Zn6Se5Te (space group P31m)
functional: LDA
remark: doubtful: it includes the strain energy of another functional's geometry
formation energy: -0.59 eV/atom

BaSnO3 (space group I4/mcm)
functional: r²SCAN
calculated widest gap near the Fermi level: 1.546 eV
calculated gap between filled and empty levels: 1.546 eV
experiment: BaSnO3 (perovskite, Pm-3m): band gap 3.1 eV

Na3Ba3SbBi2 (space group P31m, No. 157), Bi_i⁰, supercell size: 27 atoms, reference: pure elements
functional: MACE-MPA-0+D3(BJ) (machine-learned potential)
formation energy: 1.31 eV

Fe2AgS3 (space group Cmce)
functional: r2SCAN+rVV10
density of states within about 0.4 eV of the Fermi level: 0.708 states/eV per atom